HSE06 predicts that Ti$_6$CSb (space group R-3) has a formation energy of -0.50 eV/atom.